We ran DFT (r2SCAN) on Na$_{3}$PdAs$_{3}$ (sodium palladium arsenide) (space group #12) and found that its volume is 21.1 Å³/atom.
When Mg6MnFeO8 (space group P4/mmm) is calculated with r2SCAN+U, the mean electron mass is 0.36 m_e.
We ran DFT (r2SCAN) on CsLi$_{4}$NbO$_{5}$ (cesium lithium niobium oxide) (space group #2) and found that its distance to the next valence band is 0.05 eV.
When Pd6B (space group C2/c) is calculated with DFT (r2SCAN), the field gradient Vzz (B) is 0.03 ×10²¹ V/m².
When Cs2YZn3F12 (space group R-3m) is calculated with DFT (r2SCAN), the mean Bader charge (Cs) is 0.95 e, the mean Bader charge (Y) is 2.39 e, the mean Bader charge (Zn) is 1.63 e and the mean Bader charge (F) is -0.76 e.
When MnPdPtO$_{6}$ (manganese palladium platinum oxide) (space group #163) is calculated with DFT (r2SCAN), the distance to the next valence band of its spin is 0.00 eV.
When ScVMn4 (space group R3m) is calculated with r2SCAN with spin–orbit coupling, the orbital moments (spins along c, V) is -0.026 μB and the orbital moments (spins along a, V) is -0.027 μB.
We ran DFT (r2SCAN) on Y$_{2}$Ni$_{4}$AlSi$_{3}$ (yttrium nickel aluminum silicide) (space group #115) and found that its volume is 15.0 Å³/atom.
We ran DFT (r2SCAN) on La$_{3}$Zn$_{2}$Si$_{2}$ (lanthanum zinc silicide) (space group #71) and found that its energy of formation is -0.67 eV/atom.
When Mn2SnS4 (space group Cmmm) is calculated with DFT (r2SCAN), the shear modulus is 36.8 GPa, the Young's modulus is 91.5 GPa, the Poisson ratio is 0.24, the density is 4.21 g/cm³, the hydrostatic bulk modulus is 58.3 GPa and the universal anisotropy index is 0.20. As measured, Mn2SnS4 (tetragonal) has a density of 4.15 g/cm³ (calculated from X-ray cell).
We ran r2SCAN+U on NiCoO$_{3}$ (nickel cobalt oxide) (space group #2) and found that its volume is 9.1 Å³/atom.
When Mo$_{2}$GdSbO$_{9}$ (space group #15) is calculated with DFT (r2SCAN), the calculated least direct gap is 3.48 eV and the calculated band gap with spin-orbit coupling is 3.44 eV.